First-principles data

MoAs2 (space group C2/m), Si substituting for Mo, 1 in 12 by DFT-r2SCAN => lattice constant a 9.093 Å, lattice constant b 3.492 Å, lattice constant c 7.565 Å, mean distance from the doped site to its 11 nearest neighbours 2.907 Å, change in volume per atom 1.737 %
BaCaBiBr (space group R-3m, #166), (10-11) slab, 13.5 Å slab by DFT-HSE06 => mean distance to the nearest neighbour 3.170 Å, distance between the film's outermost nuclei 12.31 Å, shortest distance between two atoms 3.088 Å